* MgNi2 in Fd-3m: r²SCAN largest atomic moment 0.33 μB, magnetisation 0.18 T, size of the spin polarisation at Fermi level 34 %, lead of parallel spins over the best other order 5 meV per magnetic atom
* intermetallic ThRu in Pm-3m: r2SCAN+rVV10 largest atomic moment 0.42 μB, magnetisation 0.00 T, size of the spin polarisation at Fermi level 0.0 %, lead of parallel spins over the best other order -12 meV per magnetic atom